Computed values

Ga on Ba's site in rhombohedral BaTiO3 (R3m) was studied in r2SCAN meta-GGA, where its shortest Ga–O separation, defect charge +1 equals 1.91 Å, its gallium displacement from the lattice site in the +1 charge state equals 1.28 Å, its shortest Ga–O separation, defect charge -1 equals 2.51 Å and its gallium displacement from the lattice site in the -1 charge state equals 0.32 Å.

magnesium-doped wurtzite ZnO (66.7% of cation sites) (biaxially strained (-3%) (0001) film, single Mg32Zn16O48 SQS, coherent polarization reversal through the layered hexagonal phase) was studied in DFT (PBEsol) (remark: not checked against measurements), where its energy barrier for polarization reversal equals 216.3 meV per formula unit and its relative energy of the reversed state (initial state = 0, dopants not redistributed) equals -0.3 meV per formula unit.

Within r2SCAN meta-GGA, O at the asymmetric 31° grain boundary (-5 -3 4)/(-3 2 1) in θ-CuAl2 (most stable arrangement found, 5.44 solute atoms per nm²) (remark: not checked against measurements; the solute changed the boundary's structure) is found to have a ⟨E_seg⟩ per solute atom (from its most stable bulk CuAl2 site, negative if bound) of -0.40 eV.

an extra F atom in amorphous TiSi (in one cell, at the most stable site, with nearby atoms Ti 2.07, Ti 2.12, Ti 2.13, Ti 2.16 Å away) was studied in r2SCAN meta-GGA (remark: a most stable site has a host atom moved to another place, and a lower one may have been missed; a learned potential made the glass), where its Bader effective charge of F equals -0.86 e, its est. partial vol. of F equals 7.4 Å3 and its max. displacement u_max of the host atoms (reached by Si) equals 1.89 Å.

A Zn atom (bonded to 4 O at 1.91 to 2.00 Å) in amorphous gallium-zinc oxide (1:2 Ga:Zn) (defect-free quenched configuration #2) was studied in HSE06 on r²SCAN geometries (remark: such values missed their lab check; a learned potential made the glass), where its ⁶⁷Zn C_Q equals -17.4 MHz.

P at the Si position (P_Si) in low quartz (SiO2) (total magnetic moment 1 μB for q = 0 and 0 μB for q = -1, metastable configuration at q = -1) was studied in HISS (remark: one charge is never the lowest (negative U); such values missed their lab check), where its classical (Franck-Condon) emission energy for radiative electron capture at charge 0 equals 0.21 eV, its vertical defect-to-conduction-band transition energy, initial charge -1 equals 4.58 eV, its E_em^vert (h⁺ capture, initial q = -1) equals 4.39 eV and its vertical optical ionization energy, hole to the valence band, initial charge state 0 equals 8.77 eV.

An In atom (bonded to 5 O; 3.34 Å from the defect) at interstitial H (charge -1; as a hydroxyl; nearest metals In at 2.7 Å, In at 2.7 Å, Ga at 2.9 Å, In at 3.0 Å and In at 3.0 Å) in amorphous indium-gallium oxide (1:1 In:Ga) was studied in LAK on r²SCAN geometries (remark: such values missed their lab check, which had only other elements; a learned potential made the glass; metals trap two of the electrons, and in HSE06 such forms are almost never as stable as charge +1), where its C_Q(¹¹⁵In) equals 134 MHz.

Within r2SCAN meta-GGA, an O atom (bonded to 3 In; 2.92 Å from the defect) at interstitial H (charge +1; as a hydroxyl; nearest metals Ga at 2.4 Å, In at 2.6 Å, In at 2.6 Å, In at 2.9 Å and Ga at 3.2 Å) in a-InGaZnO (In:Ga:Zn = 4:1:1) (remark: not checked against measurements; a learned potential made the glass; without the cell's charged background, about 0.2 eV higher per unit of positive charge; with the core hole its sign may differ) is found to have an O 1s binding energy shift in the initial-state approximation, relative to the O mean in the pristine film of -0.35 eV and an O 1s binding energy shift in the initial-state approximation, relative to the same atom without the defect of 0.01 eV.

A surface Hf atom (bonded to 6 O, and to Cl of the adsorbate; 1.6 Å below the adsorbate-free surface's top heavy atom; one of 2 alike) beside intact adsorbed HfCl4 on surface-hydroxylated m-HfO2(-111) (2.3 OH_t and 2.3 OH_br per nm²) (0.76 nm⁻² coverage) was studied in HSE06 ΔSCF on r²SCAN+rVV10 geometries (remark: its lab check passed, but had no case like this; partly dissociated, with a bond stretched by over 18%; its calibration, in a metal, may not carry over; at best metastable, as a reacted form is lower; a bond of the surface opens; less sure for a transition metal in a compound), where its binding energy E_b of the hafnium 4f7/2 level with respect to the vacuum level of the surface without adsorbates (calibrated to one measured line) equals 21.50 eV.

gaseous ZnCl(OSiH3) (name: chloro(siloxo)zinc) was studied in binary-encounter-Bethe (BEB) theory on Hartree-Fock orbitals with an ωB97M-V threshold (remark: not checked against measurements), where its total ionization cross section at an incident electron energy of 100 eV equals 10.8 Å², its total ionization cross section at an incident electron energy of 200 eV equals 8.82 Å², its total ionization cross section at an incident electron energy of 500 eV equals 5.45 Å² and its total ionization cross section at an incident electron energy of 1000 eV equals 3.41 Å².

Within DFT (PBEsol), B substituting for Si at the (101) twin boundary in C54 TiSi2 (one solute atom per 0.80 nm², with a the shortest axis and c the longest) (remark: not checked against measurements) is found to have a ΔE_seg for the lowest-energy segregation site, bulk TiSi2 substitutional reference (negative = attractive) of -0.72 eV.

Within HSE06 on r²SCAN geometries, an O atom (bonded to 1 In, 1 Ga and 2 Zn; 2.82 Å from the defect) at interstitial H (charge +1; as a hydroxyl; nearest metals Ga at 2.3 Å, Zn at 2.4 Å, Zn at 2.5 Å, Ga at 2.6 Å and Zn at 3.2 Å) in amorphous InGaZnO4 (cooled at 3 K/ps) (remark: such values missed their lab check; a learned potential made the glass) is found to have a ¹⁷O QCC (C_Q) of 2.54 MHz.

Within scalar-relativistic MP2, an isolated neutral O–Tc atom pair (lowest-energy state found, with respect to the isolated atoms) (remark: not checked against measurements) is found to have a pair interaction energy at an interatomic distance of 0.7 Å of 208.7 eV, a pair interaction energy at an interatomic distance of 0.8 Å of 112.8 eV, a pair interaction energy at an interatomic distance of 0.9 Å of 60.95 eV, a pair interaction energy at an interatomic distance of 1 Å of 32.16 eV, a pair interaction energy at an interatomic distance of 1.1 Å of 15.58 eV and a pair interaction energy at an interatomic distance of 1.2 Å of 5.774 eV.

Within r²SCAN-D4//ωB97X-D3(BJ), O-atom loss on electron ionization of gaseous TiOCl (products: TiCl⁺ + O + 2 e⁻) (remark: not checked against measurements) is found to have a 0 K thermochemical limit for the reaction of 14.24 eV.

O2 adsorbed on the Ru(0001) surface with 2.5 preadsorbed acetylacetonate ligands per nm² (1.59 nm² cell, acac: acetylacetonate) was studied in rev-vdW-DF2 (remark: an adsorbed state may be short-lived), where its d_min(O–Ru), adsorbate O to surface Ru equals 2.00 Å and its oxygen–oxygen bond length in the adsorbate equals 1.49 Å.

Within RPBE, Au self-diffusion in the Σ5 (310)[001] symmetric tilt GB of fcc Au (remark: the same calculation in r2SCAN missed its lab check) is found to have an activation enthalpy of diffusion in the [001] direction, including any defect formation enthalpy of 0.33 eV.

Bis(ethylcyclopentadienyl)ruthenium adsorbed on a full inhibitor layer of bis(dimethylamino)dimethylsilane (bound by SiMe2(NMe2)2 + H* → SiC4H12N* + C2H7N; 2.3 per nm²) on monoclinic ZrO2(-111), hydroxylated (4.5 bridging OH per nm²) (surface cell area 1.33 nm², p = 10 Pa) was studied in transition-state theory on optB88-vdW//r²SCAN+rVV10 (remark: not checked against measurements; the reference layer relaxed to a lower form; with estimated vibrations), where its log10 of the equilibrium fractional coverage of the molecular (non-dissociated) precursor state at 250 °C, ignoring its reactions equals -7.6.

An O atom (neighbours Zn at 1.88 Å (which has 4 O), Zn at 2.02 Å (4 O), In at 2.06 Å (5 O), Zn at 2.25 Å (5 O)) in amorphous In-Zn oxide (In:Zn = 1:1) (defect-free, quenched sample 4, 1 eV broadening, energy scale calibrated to ZnO's measured peak) was studied in r²SCAN with a full core hole (remark: not checked against measurements; a learned potential made the glass), where its O K-edge absorption cross section at the 1st of 4 peaks equals 0.92 Mb, its peak absorption cross section at the oxygen K edge (2nd peak out of 4) equals 0.85 Mb, its photoabsorption cross-section σ at the 3rd of 4 O K-edge peaks equals 0.87 Mb and its σ_peak (O K-edge, peak 4 of 4) equals 0.43 Mb.

Within r²SCAN+rVV10, the band of the wag of SiH2 bonded to Si (mixed with the wag of H bonded to two Si; one mode per cell) at the reacting site after the step Si2H6(g) → Si2H5* + H* (at the two atoms of one dimer (bare Si and bare Si)) on clean Si0.75Ge0.25(001)-2×1 (slab model with a cell area of 2.4 nm²) (remark: the product may have lower forms) is found to have a participation of the named motion in the band of 48 %.

Within ωB97M-V//r²SCAN+rVV10 with a CCSD(T) cluster correction, the etch step (*Si)2Si(OH)2 + HF(g) → (*Si)SiF(OH)2 + *SiH (HF breaking the Si-Si back bond; once the site has reacted with 1 H2O) on H-terminated Si(100)-(2×1), one H per dimer atom (in-plane supercell area: 1.18 nm2) (remark: not checked against measurements) is found to have a reactant adsorption energy before reaction (negative means binding) of -0.39 eV and a reaction energy ΔE_r from the isolated reactants to the product of -1.29 eV.

the gas-phase dissociation iPrNH2 → CH3CHNH2 + CH3 (parent molecule: isopropylamine) was studied in PBE0-D3(BJ)//ωB97X-D3(BJ) (remark: not checked against measurements), where its 0 K bond dissociation energy equals 3.33 eV.

gaseous Te(NMe2)(OH) (name: (dimethylamido)(hydroxo)tellurium) was studied in r²SCAN-D4//ωB97X-D3(BJ) (remark: not checked against measurements), where its IP_vert equals 7.98 eV, its adiabatic IE equals 7.28 eV, its EA_adiab equals 0.87 eV and its anion vertical detachment energy equals 1.90 eV.

Within r2SCAN meta-GGA, lanthanum-doped wurtzite Al0.75Sc0.25N (8.33% of cation sites) (biaxially strained (0%) (0001) film, single Al32Sc12La4N48 SQS, coherent polarization reversal through the layered hexagonal phase) (remark: not checked against measurements) is found to have an energy barrier for polarization reversal of 347.3 meV per formula unit, a relative energy of the reversed state (initial state = 0, dopants not redistributed) of 22.1 meV per formula unit and a P_sp (half the switching charge along c) of 110.8 μC/cm2.

the reaction MoO2I2* → MoO2I* + I* on Mo(321) was studied in optB88-vdW//rev-vdW-DF2 (remark: the same calculation in rev-vdW-DF2 missed its lab check; it probably has a faster way to split), where its E_a from the adsorbed reactant equals 0.20 eV and its transition-state level on the energy profile, with the gas-phase reactant as zero equals -6.70 eV.

Within ωB97M-V//ωB97X-D3(BJ), the gas-phase oxidative addition Ru(dmbd)(CO)2 + H2 → RuH2(dmbd)(CO)2 (dmbd: 2,3-dimethylbutadiene) is found to have a κ_Eck at 100 °C for the highest-lying TS of 1, a κ_Eck at 200 °C for the highest-lying TS of 1, a κ_Eck at 300 °C for the highest-lying TS of 1 and a κ_Eck at 400 °C for the highest-lying TS of 1.

Within ωB97M-V//ωB97X-D3(BJ), gaseous C2HCl3 (name: trichloroethylene) is found to have an IP_vert of 9.49 eV, an adiabatic IE of 9.20 eV and an EA_adiab of 0.43 eV.

OH⁻-mediated Si–N bond scission in aqueous solution at a SiF-NH vertex of the Si4(NH)6 cage (silicon nitride cluster model, H on the other vertices) (with 3 extra explicit water molecules and 1 M etchant, via an associative route) was studied in ωB97M-V/C-PCM//B3LYP-D4 (remark: this method missed its lab check; ωB97M-V's Si-N barriers are far below those from measured etch rates), where its activation free energy at 25 °C (largest rise from the reactants or any earlier minimum) equals 51.3 kJ/mol and its per-bond log10 TST rate (rate in s⁻¹) for 1 M etchant at T = 25 °C equals 3.8.

Within r²SCAN+rVV10//rev-vdW-DF2, CH2CO(ads) → CH2C(ads) + O(ads) on the Ni(111) surface (remark: not checked against measurements) is found to have a reaction energy relative to isolated adsorbed species, without coadsorbate interactions of -0.48 eV.

An O atom (bonded to 3 Al at 1.80 to 1.90 Å; 1.9 Å from the defect's centre; 3.8 Å into the amorphous Al2O3 from the interface) at an O vacancy (charge +2; 5.1 Å into the amorphous Al2O3 from the interface) in a stack of amorphous Al2O3 on amorphous InGaZn4O7 was studied in r²SCAN ΔSCF on HSE06 geometries (remark: atoms' shifts narrowly missed their lab check; one small model of the interface; includes a wider rearrangement of the stack), where its O 1s CLS vs. the same atom with the defect absent equals 2.00 eV.

Within HSE06 hybrid DFT, monoclinic P21/c Hf0.5Zr0.5O2 with 6.25% Si substitution on the cation sublattice and 3.12% uncompensated vacancies on the O sublattice (fully relaxed Hf15Zr15Si2O62 supercell, one special quasi-random structure) (remark: not checked against measurements) is found to have a calculated E_gap (counting any defect levels) of 2.15 eV.

Within HSE06 hybrid DFT, Cu on Ga's site in beta-Ga2O3 (C2/m) (charge -1, spin 1/2, on the Ga site with 6 O at a mean 2.00 Å, about C1 symmetry, nucleus: Cu with 6 O at 1.95 to 2.25 Å, part of the defect and with the most spin) (remark: not checked against measurements) is found to have a C_Q(⁶³Cu) of -137 MHz and an EFG asymmetry (V_xx − V_yy)/V_zz of 0.36.

[Cu(C3H3O4)(H2O)2] dissolved in water (distorted T-shaped, singlet, ligand bound by 1 carboxyl O, protonated at carboxyl O; ligand, in any protonation state: malonate) was studied in ωB97M-V/SMD//B3LYP-D4 with no outer waters, where its energy of the highest occupied molecular orbital equals -8.706 eV, its lowest unoccupied molecular orbital (LUMO) energy (state may be diffuse) equals 0.558 eV, its continuum solvation energy equals -109.9 kJ/mol and its molecular dipole moment equals 15.91 D.